Simulation summary

DFT (r2SCAN) gives a NaLi3(NH2)4(001) slab (I-4) (top layer a half-occupied layer of Na, then 2 H) a surface energy averaged over both terminations of 0.19 J/m^2, a filled surface-state position with respect to the VB maximum of 0.28 eV and a mean direction-averaged surface stress (tensile positive) of -0.1 N/m.
DFT (r2SCAN) gives a Mg2B(0001) slab (R3m) (top layer Mg, then Mg, Mg and 2 B and, on the other side, top layer Mg, then 2 B) a surface energy averaged over both terminations of 0.75 J/m^2 and a mean direction-averaged surface stress (tensile positive) of 1.1 N/m.
DFT (r2SCAN) gives the (010) surface of TiCuB (Cmcm) (ending in Cu over Cu and, on the other side, ending in Ti over B) a surface energy averaged over both terminations of 2.20 J/m^2 and a mean direction-averaged surface stress (tensile positive) of 1.5 N/m.
DFT (r2SCAN) gives a BaIrSbO6(10-10) slab (P312) (top layer a half-occupied layer of BaO2, then Sb and, on the other side, top layer a half-occupied layer of BaO2, then Ir) a surface energy averaged over both terminations of 1.02 J/m^2 and a mean direction-averaged surface stress (tensile positive) of -0.1 N/m.
DFT (r2SCAN) predicts that an antiperovskite Ni3InN(111) slab (top layer N, then Ni3In and, on the other side, top layer Ni3In, then N) has a surface energy averaged over both terminations of 1.53 J/m^2 and a mean direction-averaged surface stress (tensile positive) of 2.8 N/m.
DFT (r2SCAN) gives the (10-11) surface of ScTaN2 (P63/mmc) (ending in Ta over N and Sc and, on the other side, ending in N over Sc) a surface energy averaged over both terminations of 2.56 J/m^2 and a mean direction-averaged surface stress (tensile positive) of 2.6 N/m.
DFT (r2SCAN) predicts that the (001) surface of DyRh2Ge2 (I4/mmm) (ending in Dy over Ge and, on the other side, ending in Ge over 2 Rh) has a surface energy averaged over both terminations of 1.28 J/m^2 and a mean direction-averaged surface stress (tensile positive) of -0.2 N/m.
DFT (r2SCAN) gives a Zr6ZnSn(110) slab (Pm-3) (top layer ZnSn, then 2 Zr and, on the other side, top layer 2 Zr, then 2 Zr and 2 Zr) a surface energy averaged over both terminations of 1.77 J/m^2 and a mean direction-averaged surface stress (tensile positive) of 1.5 N/m.
r2SCAN+rVV10 gives a BaPd2SnBi(001) slab (P21/m) (top layer a half-occupied layer of Ba, then Pd and, on the other side, top layer a half-occupied layer of Ba, then Sn) a surface energy averaged over both terminations of 0.99 J/m^2 and a mean direction-averaged surface stress (tensile positive) of 0.2 N/m.
DFT (r2SCAN) gives a Sc2Rh5GaB2(210) slab (P4/mbm) (top layer Rh2B2, then Rh and, on the other side, top layer Sc, then Sc and Rh3Ga) a surface energy averaged over both terminations of 2.34 J/m^2 and a mean direction-averaged surface stress (tensile positive) of 1.6 N/m.
r2SCAN+rVV10 gives a Cd7ZnTe8(210) slab (F-43m) (top layer Te (out of 3 Te), then Te and, on the other side, top layer 2 Te (out of 3 Te), then Cd3Zn) a surface energy averaged over both terminations of 0.57 J/m^2, a filled surface-state position with respect to the VB maximum of 0.76 eV and a mean direction-averaged surface stress (tensile positive) of 0.2 N/m.
r2SCAN+rVV10 predicts that a Ba14Cu2In4N7(001) slab (P2/m) (top layer a half-occupied layer of In, then In and, on the other side, top layer a half-occupied layer of In, then 2 Ba) has a surface energy averaged over both terminations of 0.61 J/m^2 and a mean direction-averaged surface stress (tensile positive) of 0.2 N/m.